gas-phase reaction Zr(tBu)(OMe)3 → Zr(OMe)3 + tBu | PBE0-D3(BJ) | Zr-C internuclear distance to the outgoing ligand in the undissociated reactant: 2.249 Å | total Mayer-Wiberg bond order to the leaving ligand: 0.76 | relaxed stretching force constant of the bond being broken: 169 N/m | q_Bader(leaving ligand) in the reactant: -0.52 e | D_e to unrelaxed fragments: 288 kJ/mol
gas-phase reaction ZrEtCl3 → ZrCl3 + Et | PBE0-D3(BJ) | Zr-C internuclear distance to the outgoing ligand in the undissociated reactant: 2.172 Å | total Mayer-Wiberg bond order to the leaving ligand: 0.92 | relaxed stretching force constant of the bond being broken: 201 N/m | q_Bader(leaving ligand) in the reactant: -0.42 e | D_e to unrelaxed fragments: 320 kJ/mol